Calculated properties

Li substituting for Al in chalcopyrite AgAlSe2 (I-42d) (1 in 8) was studied in r²SCAN, where its lattice constant a equals 5.951 Å, its lattice constant c equals 11.11 Å, its mean distance from the doped site to its 4 nearest neighbours equals 2.484 Å and its change in volume per atom equals 0.108 %.